Simulation summary

Compound	System	Method	Remark	Result
O vacancy binding two H atoms in amorphous In-Ga-O (In:Ga = 1:2)	site-averaged	HSE06 (relaxed in HSE06)	a learned potential made the glass; not checked against measurements	reaction energy per H of filling the vacancy from H2 gas (negative if favourable) (charge +2 when empty and 0 when filled, Fermi level at the conduction band minimum) 0.07 eV
H at an O vacancy site in amorphous In Sn oxide with In and Sn in the atomic ratio 5:1	site-averaged	HSE	a learned potential made the glass; not checked against measurements	reaction energy per H of filling the vacancy from H2 gas (negative if favourable) (charge 0 when empty and +1 when filled, Fermi level at the conduction band minimum) -0.93 eV; reaction energy per H of filling the vacancy from H2 gas (negative if favourable) (charge +2 when empty and +1 when filled, Fermi level at the conduction band minimum) 0.40 eV